Computed values

Task: estimate the DFT (PBEsol) result for As4 Ga7 N3 (#146).
Answer: electron effective mass 0.04 m_0